Relaxed structures from a DFT study of the reaction Si2H5* → SiH(SiH3)* + H* (decomposition of an adsorbed fragment; the group's H moves to a surface Ge atom that is two bonds from its site, and its Si atom bonds to a surface Ge atom that is two bonds from its site) at the two atoms of one dimer (Ge-Si2H5 and Ge-H) on otherwise clean Si(001)-2×1, with its top layer of Ge

They can include metastable forms and reference structures, such as a clean host or a free molecule. Learned potentials proposed many of the starting structures, and made any amorphous part.

A slab (Ge16H38Si98), relaxed in r2SCAN+rVV10 with the first 64 atoms held:
152
Lattice="15.3748 0 0 0 15.3748 0 0 0 27.5" pbc="T T F"
H 1.922 0.789 6
H 5.766 0.789 6
H 9.609 0.789 6
H 13.453 0.789 6
H 1.922 3.055 6
H 5.766 3.055 6
H 9.609 3.055 6
H 13.453 3.055 6
H 1.922 4.633 6
H 5.766 4.633 6
H 9.609 4.633 6
H 13.453 4.633 6
H 1.922 6.899 6
H 5.766 6.899 6
H 9.609 6.899 6
H 13.453 6.899 6
H 1.922 8.476 6
H 5.766 8.476 6
H 9.609 8.476 6
H 13.453 8.476 6
H 1.922 10.742 6
H 5.766 10.742 6
H 9.609 10.742 6
H 13.453 10.742 6
H 1.922 12.32 6
H 5.766 12.32 6
H 9.609 12.32 6
H 13.453 12.32 6
H 1.922 14.586 6
H 5.766 14.586 6
H 9.609 14.586 6
H 13.453 14.586 6
Si 1.922 1.922 6.968
Si 5.766 1.922 6.968
Si 9.609 1.922 6.968
Si 13.453 1.922 6.968
Si 1.922 5.766 6.968
Si 5.766 5.766 6.968
Si 9.609 5.766 6.968
Si 13.453 5.766 6.968
Si 1.922 9.609 6.968
Si 5.766 9.609 6.968
Si 9.609 9.609 6.968
Si 13.453 9.609 6.968
Si 1.922 13.453 6.968
Si 5.766 13.453 6.968
Si 9.609 13.453 6.968
Si 13.453 13.453 6.968
Si 0 1.922 8.327
Si 3.844 1.922 8.327
Si 7.687 1.922 8.327
Si 11.531 1.922 8.327
Si 0 5.766 8.327
Si 3.844 5.766 8.327
Si 7.687 5.766 8.327
Si 11.531 5.766 8.327
Si 0 9.609 8.327
Si 3.844 9.609 8.327
Si 7.687 9.609 8.327
Si 11.531 9.609 8.327
Si 0 13.453 8.327
Si 3.844 13.453 8.327
Si 7.687 13.453 8.327
Si 11.531 13.453 8.327
Si 3.865 0.004 9.705
Si 7.645 0.003 9.697
Si 11.52 0.006 9.704
Si 15.312 0.002 9.693
Si 3.891 3.84 9.682
Si 7.678 3.836 9.674
Si 11.584 3.826 9.662
Si 15.355 3.842 9.684
Si 3.885 7.693 9.668
Si 7.659 7.691 9.676
Si 11.567 7.703 9.66
Si 15.337 7.69 9.682
Si 3.891 11.526 9.694
Si 7.669 11.531 9.681
Si 11.543 11.528 9.693
Si 15.338 11.53 9.688
Si 9.645 3.797 10.931
Si 1.93 7.686 10.939
Si 9.624 7.712 10.929
Si 1.888 0.003 10.977
Si 9.57 0.031 11.022
Si 1.936 3.84 10.967
Si 1.923 11.537 10.965
Si 9.596 11.516 11
Si 5.759 0.016 11.149
Si 13.415 0.007 11.134
Si 5.787 3.82 11.1
Si 13.467 3.825 11.103
Si 5.762 7.694 11.105
Si 13.443 7.691 11.106
Si 5.796 11.534 11.127
Si 13.444 11.541 11.118
Si 9.747 5.754 12.137
Si 1.92 1.927 12.328
Si 2.021 5.782 12.288
Si 1.98 9.593 12.282
Si 9.596 9.585 12.335
Si 1.92 13.451 12.321
Si 9.6 13.451 12.315
Si 9.559 1.955 12.383
Si 5.802 5.752 12.447
Si 13.407 1.93 12.539
Si 13.39 5.756 12.471
Si 5.785 9.609 12.523
Si 13.356 9.613 12.501
Si 5.788 13.454 12.528
Si 13.418 13.455 12.528
Si 5.815 1.938 12.567
Si 7.901 5.739 13.474
Si 0.042 5.701 13.684
Si 0.019 9.644 13.705
Si 0.042 1.778 13.807
Si 3.792 2.053 13.8
Si 11.428 2.103 13.847
Si 11.422 5.649 13.765
Si 3.842 5.651 13.785
Si 3.787 9.725 13.784
Si 11.384 9.679 13.842
Si 3.785 13.338 13.796
Si 11.429 13.346 13.82
Si 0.046 13.592 13.803
Si 7.77 13.594 13.828
Si 7.773 1.944 13.936
Si 7.746 9.499 13.867
Ge 2.923 0.011 14.613
Ge 10.576 0.04 14.62
Ge 1.05 3.756 14.631
Ge 0.928 7.668 14.598
Ge 1.029 11.602 14.623
Ge 8.664 11.555 14.669
Ge 8.448 4.019 15.042
Ge 8.388 7.472 15.042
Ge 10.888 7.632 14.977
Ge 3.397 7.684 14.959
Ge 8.211 0.032 15.42
Ge 3.421 3.862 15.415
Ge 10.998 3.919 15.428
Ge 3.396 11.525 15.407
Ge 11.044 11.528 15.423
Ge 0.533 15.371 15.403
H 6.035 5.779 16.43
H 11.425 7.597 16.419
H 3.632 7.692 16.476
Si 7.529 5.729 16.554
Si 8.174 5.863 18.799
H 9.652 5.982 18.857
H 7.569 7.061 19.436
H 7.756 4.652 19.553

A slab (Ge16H38Si98), relaxed in r2SCAN+rVV10 with the first 64 atoms held:
152
Lattice="15.3748 0 0 0 15.3748 0 0 0 27.5" pbc="T T F"
H 1.922 0.789 6
H 5.766 0.789 6
H 9.609 0.789 6
H 13.453 0.789 6
H 1.922 3.055 6
H 5.766 3.055 6
H 9.609 3.055 6
H 13.453 3.055 6
H 1.922 4.633 6
H 5.766 4.633 6
H 9.609 4.633 6
H 13.453 4.633 6
H 1.922 6.899 6
H 5.766 6.899 6
H 9.609 6.899 6
H 13.453 6.899 6
H 1.922 8.476 6
H 5.766 8.476 6
H 9.609 8.476 6
H 13.453 8.476 6
H 1.922 10.742 6
H 5.766 10.742 6
H 9.609 10.742 6
H 13.453 10.742 6
H 1.922 12.32 6
H 5.766 12.32 6
H 9.609 12.32 6
H 13.453 12.32 6
H 1.922 14.586 6
H 5.766 14.586 6
H 9.609 14.586 6
H 13.453 14.586 6
Si 1.922 1.922 6.968
Si 5.766 1.922 6.968
Si 9.609 1.922 6.968
Si 13.453 1.922 6.968
Si 1.922 5.766 6.968
Si 5.766 5.766 6.968
Si 9.609 5.766 6.968
Si 13.453 5.766 6.968
Si 1.922 9.609 6.968
Si 5.766 9.609 6.968
Si 9.609 9.609 6.968
Si 13.453 9.609 6.968
Si 1.922 13.453 6.968
Si 5.766 13.453 6.968
Si 9.609 13.453 6.968
Si 13.453 13.453 6.968
Si 0 1.922 8.327
Si 3.844 1.922 8.327
Si 7.687 1.922 8.327
Si 11.531 1.922 8.327
Si 0 5.766 8.327
Si 3.844 5.766 8.327
Si 7.687 5.766 8.327
Si 11.531 5.766 8.327
Si 0 9.609 8.327
Si 3.844 9.609 8.327
Si 7.687 9.609 8.327
Si 11.531 9.609 8.327
Si 0 13.453 8.327
Si 3.844 13.453 8.327
Si 7.687 13.453 8.327
Si 11.531 13.453 8.327
Si 7.639 -0.001 9.695
Si 15.319 0.001 9.686
Si 3.894 3.847 9.693
Si 7.671 3.843 9.69
Si 11.561 3.849 9.703
Si 15.351 3.845 9.692
Si 3.856 7.681 9.678
Si 7.646 7.683 9.677
Si 11.568 7.673 9.666
Si 15.33 7.684 9.682
Si 3.888 11.539 9.676
Si 7.67 11.536 9.672
Si 11.594 11.544 9.667
Si 15.362 11.535 9.68
Si 3.865 15.372 9.696
Si 11.526 15.369 9.699
Si 9.614 7.648 10.924
Si 9.642 11.563 10.92
Si 1.896 0.006 10.963
Si 1.94 3.849 10.969
Si 9.606 3.856 11.004
Si 1.903 7.688 10.962
Si 1.942 11.54 10.958
Si 9.57 15.351 11.008
Si 13.42 0.003 11.122
Si 5.795 3.847 11.136
Si 13.463 3.849 11.135
Si 5.745 7.672 11.099
Si 13.441 7.674 11.116
Si 13.478 11.535 11.112
Si 5.781 11.553 11.1
Si 5.754 15.366 11.146
Si 9.708 9.607 12.138
Si 1.917 1.925 12.304
Si 9.597 1.916 12.325
Si 1.916 5.772 12.308
Si 9.598 5.785 12.347
Si 1.937 9.617 12.286
Si 9.538 13.417 12.349
Si 1.911 13.459 12.297
Si 5.759 9.61 12.44
Si 5.765 1.924 12.534
Si 13.442 1.919 12.528
Si 5.764 5.777 12.539
Si 13.429 5.767 12.542
Si 13.488 9.608 12.491
Si 13.45 13.451 12.515
Si 5.783 13.441 12.557
Si 7.855 9.609 13.482
Si 11.462 9.603 13.693
Si 0.069 1.796 13.798
Si 7.755 1.793 13.826
Si 3.764 2.057 13.801
Si 11.449 2.051 13.821
Si 3.763 5.644 13.8
Si 11.416 5.687 13.82
Si 0.066 5.903 13.801
Si 0.095 9.477 13.784
Si 3.79 9.747 13.761
Si 3.762 13.332 13.784
Si 11.433 13.402 13.773
Si 0.069 13.584 13.799
Si 7.737 5.867 13.879
Si 7.752 13.471 13.917
Ge 2.904 0.004 14.608
Ge 10.528 0.033 14.649
Ge 0.929 3.851 14.607
Ge 2.933 7.708 14.612
Ge 0.94 11.53 14.598
Ge 8.668 3.82 14.675
Ge 10.896 7.699 14.989
Ge 8.409 7.894 15.047
Ge 8.292 11.355 15.042
Ge 10.797 11.464 15.019
Ge 0.521 0.003 15.411
Ge 3.311 3.851 15.411
Ge 11.051 3.862 15.418
Ge 0.54 7.698 15.416
Ge 3.329 11.529 15.378
Ge 8.162 15.357 15.44
H 11.436 7.783 16.425
H 11.393 11.447 16.435
H 4.708 8.699 16.538
Si 7.774 9.597 16.699
Si 5.652 9.169 17.594
H 8.703 9.628 17.87
H 5.059 10.321 18.316
H 5.85 8.044 18.547

A slab (Ge16H38Si98), relaxed in r2SCAN+rVV10 with the first 64 atoms held:
152
Lattice="15.3748 0 0 0 15.3748 0 0 0 27.5" pbc="T T F"
H 1.922 0.789 6
H 5.766 0.789 6
H 9.609 0.789 6
H 13.453 0.789 6
H 1.922 3.055 6
H 5.766 3.055 6
H 9.609 3.055 6
H 13.453 3.055 6
H 1.922 4.633 6
H 5.766 4.633 6
H 9.609 4.633 6
H 13.453 4.633 6
H 1.922 6.899 6
H 5.766 6.899 6
H 9.609 6.899 6
H 13.453 6.899 6
H 1.922 8.476 6
H 5.766 8.476 6
H 9.609 8.476 6
H 13.453 8.476 6
H 1.922 10.742 6
H 5.766 10.742 6
H 9.609 10.742 6
H 13.453 10.742 6
H 1.922 12.32 6
H 5.766 12.32 6
H 9.609 12.32 6
H 13.453 12.32 6
H 1.922 14.586 6
H 5.766 14.586 6
H 9.609 14.586 6
H 13.453 14.586 6
Si 1.922 1.922 6.968
Si 5.766 1.922 6.968
Si 9.609 1.922 6.968
Si 13.453 1.922 6.968
Si 1.922 5.766 6.968
Si 5.766 5.766 6.968
Si 9.609 5.766 6.968
Si 13.453 5.766 6.968
Si 1.922 9.609 6.968
Si 5.766 9.609 6.968
Si 9.609 9.609 6.968
Si 13.453 9.609 6.968
Si 1.922 13.453 6.968
Si 5.766 13.453 6.968
Si 9.609 13.453 6.968
Si 13.453 13.453 6.968
Si 0 1.922 8.327
Si 3.844 1.922 8.327
Si 7.687 1.922 8.327
Si 11.531 1.922 8.327
Si 0 5.766 8.327
Si 3.844 5.766 8.327
Si 7.687 5.766 8.327
Si 11.531 5.766 8.327
Si 0 9.609 8.327
Si 3.844 9.609 8.327
Si 7.687 9.609 8.327
Si 11.531 9.609 8.327
Si 0 13.453 8.327
Si 3.844 13.453 8.327
Si 7.687 13.453 8.327
Si 11.531 13.453 8.327
Si 7.638 -0.001 9.695
Si 15.32 0 9.686
Si 3.892 3.846 9.691
Si 7.67 3.843 9.689
Si 11.559 3.849 9.703
Si 15.346 3.845 9.691
Si 3.856 7.681 9.679
Si 7.645 7.684 9.677
Si 11.569 7.672 9.665
Si 15.332 7.684 9.684
Si 3.89 11.538 9.676
Si 7.671 11.536 9.673
Si 11.597 11.545 9.666
Si 15.366 11.533 9.685
Si 3.865 15.372 9.695
Si 11.527 15.37 9.697
Si 9.615 7.649 10.921
Si 9.645 11.566 10.917
Si 1.897 0.002 10.964
Si 1.935 3.845 10.964
Si 9.605 3.857 11.004
Si 1.904 7.688 10.967
Si 1.949 11.533 10.966
Si 9.572 15.356 11.005
Si 13.42 0.004 11.121
Si 5.792 3.846 11.132
Si 13.458 3.851 11.137
Si 5.743 7.676 11.101
Si 13.44 7.674 11.117
Si 13.479 11.534 11.114
Si 5.78 11.553 11.1
Si 5.752 15.366 11.145
Si 9.718 9.609 12.131
Si 1.914 1.923 12.301
Si 9.596 1.919 12.325
Si 1.908 5.765 12.302
Si 9.593 5.788 12.345
Si 1.949 9.611 12.304
Si 9.542 13.422 12.343
Si 1.914 13.455 12.302
Si 5.761 9.613 12.446
Si 5.763 1.924 12.532
Si 13.439 1.921 12.528
Si 5.756 5.775 12.532
Si 13.418 5.77 12.546
Si 13.488 9.606 12.493
Si 13.451 13.453 12.514
Si 5.781 13.441 12.556
Si 7.866 9.619 13.469
Si 11.462 9.602 13.696
Si 0.066 1.796 13.796
Si 7.753 1.797 13.824
Si 3.76 2.054 13.798
Si 11.446 2.056 13.822
Si 3.755 5.638 13.793
Si 11.403 5.696 13.829
Si 0.059 5.9 13.797
Si 0.095 9.48 13.786
Si 3.806 9.742 13.796
Si 3.764 13.325 13.793
Si 11.434 13.407 13.77
Si 0.068 13.583 13.799
Si 7.728 5.871 13.868
Si 7.756 13.476 13.903
Ge 2.903 0 14.607
Ge 10.527 0.036 14.647
Ge 0.924 3.85 14.606
Ge 2.921 7.698 14.602
Ge 0.941 11.533 14.604
Ge 8.66 3.827 14.673
Ge 10.87 7.709 15.002
Ge 8.38 7.897 15.043
Ge 8.31 11.373 15.027
Ge 10.806 11.469 15.017
Ge 0.52 0.003 15.409
Ge 3.307 3.847 15.411
Ge 11.041 3.866 15.42
Ge 0.537 7.694 15.407
Ge 3.326 11.534 15.407
Ge 8.16 15.358 15.435
H 11.419 7.791 16.436
H 11.405 11.453 16.432
H 6.088 9.601 16.557
Si 7.583 9.625 16.595
H 9.851 9.502 18.763
Si 8.372 9.607 18.797
H 7.822 8.441 19.534
H 7.991 10.859 19.5
